MoO₃ adsorbate on Mo(110) by rev-vdW-DF2 (remark: some starts fell apart, so it may be short-lived) → shortest bond from adsorbate Mo to surface Mo 2.50 Å, shortest bond from adsorbate O to surface Mo 2.10 Å, longest Mo-O bond length within the adsorbate 2.19 Å